tetragonal Ti$_2$Ag$_3$ (space group P4/nmm, tetragonal), (110)-oriented surface, d$_{slab}$ = 9.4 Å / LDA / electronic density of states near the Fermi level (within about 0.2 eV) 0.927 states/eV per atom / degree of spin polarisation around E$_F$ 10.39 % / largest atomic spin magnetic moment 0.744 Bohr magnetons
MgCu2P2O8 (space group P1), neutral P interstitial, 26-atom cell / r²SCANh (remark: doubtful: the moment doesn't fit the electron count, so bands are partly filled on this k-mesh) / calculated maximum gap around the Fermi energy 2.050 eV / calculated energy gap between occupied and unoccupied states 0.000 eV / total spin moment per cell 1.5 Bohr magnetons / largest atomic spin magnetic moment 0.582 Bohr magnetons
monoclinic PdP$_2$S$_6$ (space group C2, monoclinic), 2D form, 1-layer slab / r²SCAN+D3(BJ) / heat of formation -0.3 eV per atom
orthorhombic TiSi$_3$O$_8$ (space group Immm, orthorhombic) / PBEsol / θ$_D$ from elastic constants 1025 K
monoclinic Rb$_3$LuSc$_2$Po$_6$ (space group C2/m, monoclinic) / HSE06 / θ$_D$ from elastic constants 156.3 K
In4GaAs4Sb (space group I-4m2), (100) surface, 6.5 Å film / r2SCAN / calculated minimum direct band gap 0.641 eV
SrAg2SiTe4 (space group I222), Sb substituting for Si, 1 in 4 / HSE06 / calculated maximum gap around the Fermi energy 0.562 eV / calculated energy gap between occupied and unoccupied states 0.000 eV
NbMoRuC (space group P-6m2) / PBEsol / bulk modulus B$_0$ 277 GPa
cubic Cs$_2$LuAgF$_6$ (space group Fm$\bar{3}$m, cubic), (110)-oriented surface, d$_{slab}$ = 6.4 Å / HSE06 / calculated minimum direct band gap 5.093 eV
rhombohedral zinc(II) selenide (space group R3m, rhombohedral), (11$\bar{2}$0)-oriented surface, d$_{slab}$ = 4.0 Å / LDA (remark: doubtful: it includes the strain energy of another functional's geometry) / E$_{surf}$ 0.5 J m⁻²; vs expt.: ZnSe (F-43m): surface energy 0.6 J/m² ((110) face, fracture energy, fracture experiments)
rhombohedral Mn$_3$Si$_2$ (space group R$\bar{3}$m, rhombohedral) / SCAN+rVV10 / net spin moment 1.5 μB/atom
monoclinic In$_2$Ga$_2$SSe$_3$ (space group Pm, monoclinic) / rVV10 / calculated maximum gap around the Fermi energy 0.215 eV / calculated energy gap between occupied and unoccupied states 0.215 eV
trigonal Na3InCl6 (space group P-31c) / HSE06 / calculated minimum direct band gap 5.398 eV
Sr2IrZn (space group R3m), (11-20) surface, 15.1 Å film / PBEsol / electronic density of states near the Fermi level (within about 0.2 eV) 0.690 states/eV per atom
monoclinic In$_3$NAsSb (space group Cm, monoclinic) / LDA / calculated band-gap energy 0.0 eV
monoclinic calcium triphosphide (space group C2/m, monoclinic), (100)-oriented surface, d$_{slab}$ = 7.9 Å / PBEsol / E$_{surf}$ 1.1 J m⁻²
cubic TaGe (space group P2$_1$3, cubic), point defect $\mathrm{As_{Ge}}$, 1 of 16 replaced / HSE06 / ΔE$_{sub}$ -0.5 eV
rhombohedral Rb$_3$SbF$_6$ (space group R3, rhombohedral), point defect $\mathrm{Hf_{Sb}}$, 1 of 4 replaced / HSE06 / calculated maximum gap around the Fermi energy 5.250 eV / calculated energy gap between occupied and unoccupied states 0.000 eV / largest atomic spin magnetic moment 0.103 Bohr magnetons
cubic strontium indate (space group Fd$\bar{3}$m, cubic) / r²SCANh / calculated band-gap energy 3.2 eV; vs expt.: SrIn2O4 (tunnel structure, Pnma): band gap 3.6 eV
tetragonal WCoGe$_2$Si$_2$ (space group P4/mmm, tetragonal), point defect $\mathrm{V_{Ge}}$[0], calculated in a cell of 24 atoms / r2SCAN / mean outward NN displacement Δr around the defect -0.045 Å / max. displacement of host atoms 0.541 Å
orthorhombic Ag$_3$CuIn (space group Pnma, orthorhombic), (100)-oriented surface, d$_{slab}$ = 13.9 Å / HSE12 / electron work function 4.2 eV
trigonal Ti$_2$Mo$_2$S$_7$Te (space group P3m1, trigonal), point defect $\mathrm{Zr_{Ti}}$ (3-fold site), 1 of 8 replaced / MACE-MPA-0 (machine-learned potential) (remark: doubtful: it includes the strain energy of another functional's geometry) / ΔE$_{sub}$ 0.0 eV
MgYPd4Sn2 (space group R-3m), (10-10) surface, 4.0 Å film / PBEsol / E$_{surf}$ 1.3 J m⁻²
CsKO (space group C2/m) / HISS+SOC / calculated band-gap energy 2.2 eV